Computed values

RPBE on r2SCAN geometries gives interstitial Fe in CoSi2 (Fm-3m) (remark: not checked against measurements) a solution energy (against bulk Fe) of -0.59 eV.

r2SCAN+rVV10 with HSE06 band edges predicts that B at an interstitial site (B$_{i}$) in Al$_2$SbAs (P$\bar{4}$m2, #115) (ordered alloy) (remark: a lower state may be missing; spin-orbit coupling matters here, and is left out) has a transition level above valence band (+1/0) of 0.44 eV, a transition level below conduction band (+1/0) of 0.89 eV, a transition level above valence band (0/-1) of 1.18 eV and a transition level below conduction band (0/-1) of 0.16 eV.

PBEsol ΔSCF on r2SCAN+rVV10 geometries gives a surface N atom (bonded to 3 Ti, and to Si of the adsorbate; level with the adsorbate-free surface's top heavy atom) beside the adsorbed product of the step N-H* + SiH3(NiPr2) → N-SiH3* + HNiPr2 on (111) face of TiN with NH filling all positions of the missing next nitrogen layer (adsorbed at an areal density of 1.08/nm²) (remark: its lab check passed, but had no case like this; an idealized termination; the product may have lower forms) a core-level N 1s binding energy (from the Fermi level, calibrated to one measured line) of 396.64 eV and a core-level N 1s binding-energy shift (relative to the substrate's own line) of -0.80 eV.

DD-PBE0 on HSE06 geometries gives the H–F complex (H$_{i}$–F$_{O}$) in θ-Al$_2$O$_3$ (C2/m, #12) (charge +1, spin 1/2, on the O site with 3 Al at a mean 1.83 Å, about C1 symmetry, nucleus: F with 3 Al at 1.86 to 2.13 Å, part of the defect, 2.19 Å from the atom with the most spin) (remark: this charge is never the stable one) an isotropic ¹⁹F hyperfine coupling a of 354 MHz, an axial ¹⁹F hyperfine coupling b (A∥ = a + 2b) of 47.1 MHz and a net spin on the atom (in its Voronoi cell) of 0.029 electrons.

PBE0-D3(BJ)/SMD//B3LYP-D4 gives the breaking of the Sn-O bond in a cluster model of SnO$_2$, Sn(OH)$_3$-OSn(OH)$_3$, on reaction with HF in the aqueous phase (extra explicit waters: 6, etchant: 1 M, path: new group binds to the metal first) (remark: this method missed its lab check; the vibrations don't confirm a saddle; includes the metal's uptake of water; the metal may hold too few waters; forms with a further bridge, which can be much lower, were left out) a Gibbs energy of the third transition state relative to the separated reactants (Sn-O breaks, 25 °C) of -71.6 kJ/mol.

DFT-r2SCAN predicts that substitutional Zr on the W site (ZrW) in WC (P$\bar{6}$m2, #187) (remark: not checked against measurements; may not be converged with the cell's size) has a solution energy (against bulk Zr and bulk W) of 1.08 eV.

PBEsol on rescaled r2SCAN geometries predicts that I bound to the Al vacancy in AlTiN$_2$ (I4$_1$/amd, #141) (I next to 6 N and 1 Ti, one Ti atom moved from its own site to a site of Al, including the vacancy's formation, I taken from I2 gas, removed Al referred to the pure element) (remark: not checked against measurements) has a solution energy (without zero-point energy) of 10.42 eV and a solution energy (with zero-point energy from r2SCAN) of 10.45 eV.

DFT-r2SCAN predicts that the Ti–N complex (TiZr–NO) in monoclinic ZrO$_2$ (net charge +3, at the O lattice position having 3 Zr atoms 2.05 to 2.16 Å away) (remark: such values missed their lab check) has an initial-state O 1s binding-energy shift from the perfect crystal (one atom 3.2 Å from the defect's centre, the higher in value of 2 sorts there) of 0.78 eV, an initial-state O 1s binding-energy shift from the perfect crystal (one atom 3.3 Å from the defect's centre) of 0.47 eV, an initial-state O 1s binding-energy shift from the perfect crystal (mean over 2 atoms 3.4 Å from the defect's centre, the lower in value of 2 sorts there) of 0.49 eV, an initial-state O 1s binding-energy shift from the perfect crystal (one atom 3.4 Å from the defect's centre, the higher in value of 2 sorts there) of 0.60 eV and an initial-state O 1s binding-energy shift from the perfect crystal (one atom 4.2 Å from the defect's centre) of 0.83 eV.

harmonic transition-state theory on r2SCAN+rVV10//rev-vdW-DF2 gives the reaction RuHF4* + H* → RuF4* + H2* on Al/Ru-terminated RuAl(110) (remark: the same calculation in rev-vdW-DF2 missed its lab check on barriers; the energy of spin polarization is rev-vdW-DF2's; only an estimate, as no saddle converged; the slab's lower magnetic state isn't used) a log10 of the backward rate constant in s⁻¹ (300 °C, per site at unit coverages) of 1.1.

r2SCAN+rVV10 gives an F atom (in C5H2F6O2; bonded to C; one of 6 alike) of reacted hexafluoroacetylacetone (enol) (inserted into a surface Si-Si bond) on Si(100)-(2×1), with one NH2 and one H on each dimer, and every NH2 on the same side of the row (coverage 0.85 per nm²) (remark: other products may be lower) a bond length F-C of 1.34 Å and a height above the adsorbate-free surface's top heavy atom of 2.1 Å.

HISS predicts that a Si dangling bond (backed by two Si and one O) near the interface of Al2O3 on Si(001) (0.6 Å into the Si from interface 1, the upper (001) face of Si against Al2O3, total charge 0, reaction: among the atoms of Si-H + HCl, a step that breaks Si-H and O-H and forms Si-Cl, Al-O and H-H) (remark: one path at one site in one model; a more direct path may be much lower; not checked against measurements) has an energy of the transition state relative to the neutral passivated site alone and HCl in the gas of 1.43 eV.

ωB97M-V/SMD//B3LYP-D4 predicts that the second transition state in the aqueous cleavage of the Si-C bond of SiF3-CH2NH2 (a cluster model of a low-k film, as made or after a plasma) by HF2⁻ (3 further explicit waters, etchant at 1 mol/L, associative path; at this point: Si-F forms) has a Si-C Wiberg bond order (bond to the leaving group) of 0.70, an intrinsic atomic orbital charge on the central Si of 1.95 e, an intrinsic atomic orbital charge on the leaving C of -0.58 e and a Si-F Wiberg bond order (forming bond) of 0.06.